{"formula": "Cd4 S3 Te1", "sg": "Amm2, #38", "case": "+3% biaxial strain in the (010) plane", "xc": "PBE", "longest distance from S to its first shell of neighbours [Å]": 2.680, "strain normal to the (010) plane [%]": -2.541}
{"formula": "dicopper tin trisulfide", "sg": "Cm, #8", "case": "-1% uniaxial strain along [100]", "xc": "r2SCAN", "longest distance from S to its first shell of neighbours [Å]": 2.523, "mean transverse strain [%]": 0.359}
{"formula": "Pb2 S1 Se1", "sg": "Pmm2, #25", "xc": "PBE", "longest distance from S to its first shell of neighbours [Å]": 3.222}
{"formula": "RbNa5S6", "sg": "Amm2", "case": "+3% biaxial strain in the (010) plane", "xc": "LDA", "longest distance from S to its first shell of neighbours [Å]": 2.150, "strain normal to the (010) plane [%]": -2.440}
{"formula": "Co2 Ni1 S2 Sn2", "sg": "C2/m, #12", "case": "+1% uniaxial strain along [001]", "xc": "PBEsol", "longest distance from S to its first shell of neighbours [Å]": 2.151, "mean transverse strain [%]": -0.269}
{"formula": "Pb2 S1 Te1", "sg": "Pmm2, #25", "case": "-3% biaxial strain in the (100) plane", "xc": "r2SCAN", "longest distance from S to its first shell of neighbours [Å]": 3.541, "strain normal to the (100) plane [%]": 2.558}
{"formula": "β-tin monosulfide", "sg": "Cmcm, #63", "case": "+2.4% uniaxial strain along [001]", "xc": "rev-vdW-DF2", "longest distance from S to its first shell of neighbours [Å]": 2.926, "mean transverse strain [%]": -0.701}
{"formula": "Pt3 S2 Se4", "sg": "Cm, #8", "case": "+1% uniaxial strain along [001]", "xc": "LDA", "longest distance from S to its first shell of neighbours [Å]": 2.407, "mean transverse strain [%]": -0.260}
{"formula": "Mo1 S6 Se2 W3", "sg": "Cm, #8", "case": "+1.6% uniaxial strain along [001]", "xc": "PBE+D3(BJ)", "longest distance from S to its first shell of neighbours [Å]": 2.427, "mean transverse strain [%]": -0.266}
{"formula": "nickel phosphorus trisulfide", "sg": "C2/m, #12", "case": "+2% uniaxial strain along [100]", "xc": "PBE+D3(BJ)", "remark": "not the ground state", "longest distance from S to its first shell of neighbours [Å]": 2.061, "mean transverse strain [%]": -0.469}
{"formula": "S3 Se5 Ta4", "sg": "Pm, #6", "case": "+0.5% biaxial strain in the (001) plane", "xc": "PBE+D3(BJ)", "longest distance from S to its first shell of neighbours [Å]": 2.484, "strain normal to the (001) plane [%]": -0.209}
{"formula": "HfSnS3Se", "sg": "Cm", "case": "+1% biaxial strain in the (001) plane", "xc": "PBE+D3(BJ)", "longest distance from S to its first shell of neighbours [Å]": 2.661, "strain normal to the (001) plane [%]": -0.555}
{"formula": "PbSnSTe", "sg": "R3m", "case": "-1.2% biaxial strain in the (11-20) plane", "xc": "PBE", "remark": "doubtful", "longest distance from S to its first shell of neighbours [Å]": 3.054}
{"formula": "S2 Se1 Sn4 Te1", "sg": "Pm, #6", "case": "-0.5% biaxial strain in the (100) plane", "xc": "rev-vdW-DF2", "longest distance from S to its first shell of neighbours [Å]": 2.705, "strain normal to the (100) plane [%]": 0.621}
{"formula": "Li1 S1 Sc1 Te1", "sg": "Pmm2, #25", "xc": "PBEsol", "longest distance from S to its first shell of neighbours [Å]": 2.489}
{"formula": "S2 Se2 Sn1 W1", "sg": "P2/m, #10", "case": "at 1 GPa", "xc": "rev-vdW-DF2", "longest distance from S to its first shell of neighbours [Å]": 2.682, "change in volume [%]": -2.740}
{"formula": "La4 O4 S3 Te1", "sg": "Cm, #8", "case": "+0.5% biaxial strain in the (100) plane", "xc": "PBE", "longest distance from S to its first shell of neighbours [Å]": 2.444, "strain normal to the (100) plane [%]": -0.365}
{"formula": "Ba2 Ga1 S5 Y1", "sg": "Cmc21, #36", "case": "-1% biaxial strain in the (010) plane", "xc": "PBEsol", "longest distance from S to its first shell of neighbours [Å]": 2.667, "strain normal to the (010) plane [%]": 1.260}
{"formula": "tantalum nickel sulfide", "sg": "Cmcm, #63", "xc": "PBE+D3(BJ)", "longest distance from S to its first shell of neighbours [Å]": 2.526}
{"formula": "CuGaSSe", "sg": "Cc", "case": "at 2 GPa", "xc": "PBEsol", "longest distance from S to its first shell of neighbours [Å]": 2.295, "change in volume [%]": -2.360}
{"formula": "Cu1 Ni1 S2 Se2", "sg": "P2/m, #10", "case": "+1.5% uniaxial strain along [001]", "xc": "PBEsol", "longest distance from S to its first shell of neighbours [Å]": 2.486, "mean transverse strain [%]": -0.626}
{"formula": "Cd3 S1 Te5 Zn3", "sg": "Cm, #8", "case": "-0.5% biaxial strain in the (001) plane", "xc": "PBEsol", "longest distance from S to its first shell of neighbours [Å]": 2.547, "strain normal to the (001) plane [%]": 0.345}
{"formula": "CrSBr", "sg": "Pmmn", "xc": "rev-vdW-DF2", "longest distance from S to its first shell of neighbours [Å]": 2.393}
{"formula": "orthorhombic palladium disulfide", "case": "-1.5% biaxial strain in the (001) plane", "xc": "rev-vdW-DF2", "longest distance from S to its first shell of neighbours [Å]": 2.336, "strain normal to the (001) plane [%]": 3.318}